Simulation summary

Crystal; Case; Theory; Remark; Projection of the CBM state onto Mo [%]; Ec(minority spin) − Ec(majority spin) [eV]
P42/mnm SnO2 with [Mo_Sn] = 1.7×10²¹ cm⁻³ (6.25% of Sn sites); neutral dopants in a periodic supercell, undoped r2SCAN lattice parameters, without SOC; r²SCAN; "not checked against measurements; dopant states pin the Fermi level, so the carrier count is an estimate"; 1.5; 0.019
heavily molybdenum-doped ZnO (P63mc, 2.78% of the zinc replaced, 1.2×10²¹ dopant atoms/cm³); neutral dopants in a periodic supercell, lattice constants fixed at the undoped r2SCAN values, 3m site symmetry, without SOC; LAK on r2SCAN geometries; not checked against measurements; 1.7; 0.029
β-phase Ga2O3 (C2/m) doped on Ga sites to Mo/(Mo + Ga) = 1.67 at.% (6.3×10²⁰ Mo atoms/cm³); ordered neutral dopants, site CN = 6 (O neighbors), undoped-host lattice (r2SCAN), w/o SOC; TASK on r2SCAN geometries; not checked against measurements; 0.4; 0.017
β-phase Ga2O3 (C2/m) doped on Ga sites to Mo/(Mo + Ga) = 2.5 at.% (9.5×10²⁰ Mo atoms/cm³); ordered neutral dopants, site CN = 6 (O neighbors), undoped-host lattice (r2SCAN), w/o SOC; LAK on r2SCAN geometries; not checked against measurements; 0.7; 0.012